Simulation summary

r2SCAN+rVV10 gives a Hf atom (bonded to 4 Cl, and to 2 F of the surface) of intact adsorbed HfCl4 on AlN(10-10), with one F on each top Al and one H on each top N (coverage 1.08 per nm²) a shortest bond length Hf-Cl of 2.30 Å, a longest bond length Hf-Cl of 2.42 Å, a bond length Hf-F (to the surface) of 2.31 Å and a height above the adsorbate-free surface's top heavy atom of 1.9 Å. ωB97M-V//r2SCAN+rVV10 predicts that tetrakis(tert-butoxo)hafnium adsorbed on a full inhibitor layer of bis(dimethylamino)dimethylsilane (bound by SiMe2(NMe2)2 + H* → SiC4H12N* + C2H7N; 1.7 per nm²), less one molecule per cell, on amorphous HfO2 with 6.7×10¹⁴ OH/cm² (cell footprint 1.19 nm²) (remark: not checked against measurements; crowded by its periodic images; one patch of a glass that a learned potential made) has a molecular adsorption energy (negative if bound) of -1.63 eV. r2SCAN+rVV10 predicts that (Ca, Ta)-codoped w-GaN with Ca on 33.3% and Ta on 16.7% of cation sites (fully relaxed, single Ga24Ca16Ta8N48 SQS) has an effective coordination number of Ga of 3.6, a mean bond length of Ga of 1.952 Å, an effective coordination number of Ta of 3.9, a mean bond length of Ta of 1.956 Å, an effective coordination number of Ca of 3.9 and a mean bond length of Ca of 2.299 Å. PBEsol on rescaled r2SCAN geometries predicts that a free-standing wire, 0.75 nm across and running along [111], of cubic RhSi [P213] (28-atom Rh14Si14 repeat unit, axial transport at 300 K) (remark: not checked against measurements; partly reconstructed from the ideal cut) has a ballistic conductance (Fermi level shifted by -0.2 eV) of 1.44 G₀, a ballistic conductance (Fermi level shifted by -0.1 eV) of 0.906 G₀, a ballistic conductance (Fermi level shifted by +0.1 eV) of 0.779 G₀ and a ballistic conductance (Fermi level shifted by +0.2 eV) of 0.300 G₀.